We ran r²SCAN on the (100) surface of NiCu2Si [I-4m2] (5.4 Å film) and found that its γ_surf is 1.8 J/m2.

We ran HSE06 on the (11-20) facet of ScPt4Al3 [R-3m] (d_slab = 6.4 Å) (remark: doubtful: it includes the strain energy of another functional's geometry) and found that its γ_surf is 1.6 J/m2.

We ran PBEsol on the (100) facet of SrMnNiAs2 [I-4m2] (d_slab = 8.0 Å) and found that its γ_surf is 1.0 J/m2.

We ran HSEsol+SOC on the (001) surface of ScPtAg [P4/nmm] (8.7 Å film) (remark: doubtful: it includes the strain energy of another functional's geometry) and found that its γ_surf is 1.7 J/m2.

When the (110) surface of HfPdCu [I4mm] (9.5 Å film) is calculated with r2SCAN+SOC (remark: doubtful: it includes the strain energy of another functional's geometry), the γ_surf is 1.7 J/m2.

When the (100) surface of Mg2SSe [Pmmn] (5.6 Å film) is calculated with TPSS (remark: doubtful: it includes the strain energy of another functional's geometry), the γ_surf is 1.0 J/m2.

When the (10-10) facet of Sc4RhAu2Ag [R-3m] (d_slab = 6.8 Å) is calculated with r²SCAN, the γ_surf is 1.4 J/m2.

When the (001) surface of VSiO3 [C2/c] (9.9 Å film) is calculated with r2SCAN+D3(BJ)-ATM (remark: not the ground state; doubtful: it includes the strain energy of another functional's geometry), the γ_surf is 1.5 J/m2.

We ran PBEsol on the (10-10) surface of V2W [P-3m1] (7.3 Å film) and found that its γ_surf is 3.2 J/m2.

When the (11-20) facet of SrAuBi [P63mc] (d_slab = 9.6 Å) is calculated with r²SCAN (remark: doubtful: it includes the strain energy of another functional's geometry), the γ_surf is 0.6 J/m2.

When the (11-20) facet of InAlTe2 [R3m] (d_slab = 4.1 Å) is calculated with r²SCAN, the γ_surf is 0.0 J/m2.

When the (001) facet of MnP-type NiSi (d_slab = 13.8 Å) is calculated with r2SCAN+rVV10 (remark: doubtful: it includes the strain energy of another functional's geometry), the γ_surf is 2.3 J/m2.

When the (100) facet of Sc2In2GaN5 [C2/m] (d_slab = 13.8 Å) is calculated with r²SCAN, the γ_surf is 2.8 J/m2.

We ran HSEsol+SOC on the (010) facet of wurtzite-derived CdGeN2 (d_slab = 10.3 Å) (remark: doubtful: it includes the strain energy of another functional's geometry) and found that its γ_surf is 1.7 J/m2.

When the (001) facet of Mg2YNi [Cmcm] (d_slab = 12.3 Å) is calculated with PBEsol, the γ_surf is 1.0 J/m2.

When the (10-10) facet of Zr3Ir2PdAl3 [P-62m] (d_slab = 6.2 Å) is calculated with optB88-vdW (remark: doubtful: it includes the strain energy of another functional's geometry), the γ_surf is 2.3 J/m2.

We ran PET-OMAD-S (machine-learned potential) on the (11-20) facet of Mg4Pd2GaAl [P-6m2] (d_slab = 8.8 Å) and found that its γ_surf is 1.1 J/m2.

When the (110) facet of Sn3Te [P4/mmm] (d_slab = 12.3 Å) is calculated with LDA (remark: doubtful: it includes the strain energy of another functional's geometry), the γ_surf is 0.4 J/m2.

We ran TM on the (100) facet of Sc2Se2Te [Immm] (d_slab = 7.8 Å) (remark: doubtful: it includes the strain energy of another functional's geometry) and found that its γ_surf is 0.9 J/m2.

When the (10-10) surface of ScCo2 [P63/mmc] (12.4 Å film) is calculated with HSE06 (remark: doubtful: it includes the strain energy of another functional's geometry), the γ_surf is 1.6 J/m2.

When the (001) facet of MgNiO3 [Pnma] (d_slab = 4.9 Å) is calculated with HSE06 (remark: doubtful: it includes the strain energy of another functional's geometry), the γ_surf is 1.4 J/m2.

When the (110) facet of L21 MnRh2Al (d_slab = 4.2 Å) is calculated with r2SCAN+SOC, the γ_surf is 2.1 J/m2.

We ran GAM on the (11-20) facet of LaIrAs2 [R-3m] (d_slab = 4.1 Å) (remark: doubtful: it includes the strain energy of another functional's geometry) and found that its γ_surf is 0.6 J/m2.

When the (110) facet of Pd8AgGa2 [C2/m] (d_slab = 3.8 Å) is calculated with PBEsol, the γ_surf is 1.8 J/m2.

When the (111) facet of Ni6In2C [Fm-3m] (d_slab = 13.0 Å) is calculated with PET-OMat-S (machine-learned potential), the γ_surf is 1.2 J/m2.

When the (10-10) facet of CoPt2Ni3 [P-3m1] (d_slab = 6.8 Å) is calculated with PBEsol, the γ_surf is 2.2 J/m2.

When the (110) facet of Pd2NiAu [P4/mmm] (d_slab = 5.9 Å) is calculated with HSE12 (remark: doubtful: it includes the strain energy of another functional's geometry), the γ_surf is 1.1 J/m2.

We ran PBEsol on the (110) facet of HgZnO2 [I-42d] (d_slab = 7.0 Å) and found that its γ_surf is 0.5 J/m2.

When the (100) surface of CsK2AsO4 [I-42m] (15.9 Å film) is calculated with SevenNet-l3i5 (machine-learned potential), the γ_surf is 0.3 J/m2.

We ran PBEsol on the (100) facet of CsGdTe4 [P4/nbm] (d_slab = 13.5 Å) and found that its γ_surf is 0.4 J/m2.

We ran r²SCAN on the (100) surface of Ba2Cu2Cd2S5 [C2/m] (6.6 Å film) and found that its γ_surf is 0.6 J/m2.

When the (100) facet of MnZn2N3 [Cmc21] (d_slab = 9.4 Å) is calculated with PET-OMat-S (machine-learned potential) (remark: not the ground state), the γ_surf is 1.0 J/m2.